Computed values

Compound & Symmetry & System & Theory & Remark & Result \\
\hline
ordered Hf$_{0.5}$Zr$_{1.5}$TiNi & I4mm & - & GGA-PBEsol & - & calculated E$_{gap}$ 0.00 eV \\
SrZn5 & P6/mmm & Pd substituting for Zn (6-fold site), 1 in 30 & r2SCAN+SOC & - & substitution energy E$_{sub}$ -0.80 eV \\
CoPtNiSi3 & R3m & (11-20) surface, 7.4 Å film & GGA-PBEsol & doubtful: the cells may differ in a second way, such as a distortion that only some of them made, so their differences needn't come from the stated change & surface energy per unit area 1.76 J/m² \\
Ca2Rh4InSb3 & C222 & Bi substituting for Sb (4-fold site), 1 in 9 & r²SCAN & - & length of lattice vector a 6.179 Å; unit-cell edge length b 6.183 Å; c lattice constant 11.08 Å; mean distance between the dopant and its 4 nearest neighbours 2.744 Å; ΔV$_{atom}$/V$_{atom}$ 0.767 % \\
(110) AgCuScY surface & P4mm & 7.2 Å film & GGA-PBEsol & - & surface energy per unit area 1.23 J/m² \\
KNaGe2As2 & P3m1 & - & PBEsol+D3(BJ) & doubtful: it includes the strain energy of another functional's geometry & formation enthalpy -0.28 eV/atom \\
F$_4$LiSc & I4$_1$/a & point defect O$_{\mathrm{F}}$, 1 in 16 & r²SCAN & - & length of lattice vector a 4.991 Å; c lattice constant 10.03 Å; average distance from the dopant site to its nearest neighbor 1.923 Å; ΔV$_{atom}$/V$_{atom}$ 0.601 % \\
CFLaN$_2$ & - & (110) film, about 13 Å thick (on the ordered crystal's own axes), with Cl for the outermost F & vdW-DF3-opt2 & - & calculated minimum direct band gap 3.138 eV \\
Ge7S2Te5 & Cm & Se substituting for Te (site 3 of 5), 1 in 15 & HSE & - & substitution energy E$_{sub}$ -0.22 eV \\
(100) MoO$_3$Y surface & Pnma & 8.8 Å film & r²SCAN & not the ground state & magnetic moment per atom 0.60 Bohr magnetons per atom \\
(010) MgMnZn$_6$ surface & Amm2 & 4.1 Å film & HSE & - & magnetic moment per atom 0.57 Bohr magnetons per atom \\
(010) Ge$_2$IrPt surface & P2$_1$/m & 5.5 Å film & HISS & - & work function φ 4.86 eV \\